Computed values

At the HSE06 level, HgSnZn2Te4 (C2/m) (remark: doubtful: it includes the strain energy of another functional's geometry) shows a formation energy of -0.2 eV/atom.

According to TM, Rh₃IrAl₄ (#123) ((110) plane strained biaxially by -2%) has a density of states within about 0.2 eV of the Fermi level of 0.276 states/eV per atom.